Simulation summary

- Mg2CrN3 [Cmc21]: r2SCAN shifted to the HSE06 gap refractive index n along [100] at λ = 589 nm 3.16, b-axis refractive index at 589 nm 2.72, real part of the refractive index for E ∥ c at 589 nm 2.56
- La2EuPt3Pb3 [Amm2]: r2SCAN meta-GGA magnitude of the Eu quadrupole coupling constant 59.5 MHz, max. NQR freq. (Eu) 17.6 MHz